Formula  Space group  Theory  Result
monoclinic In$_{2}$Au$_{7}$AgSb$_{2}$  C2/m  r²SCAN  mean imaginary part of the interband dielectric function from 800 to 2500 nm 63
monoclinic Bi$_{2}$Y$_{6}$As$_{3}$Te  C2/m  r²SCAN+rVV10  density of states at the Fermi energy including spin-orbit interaction 0.21 per eV per atom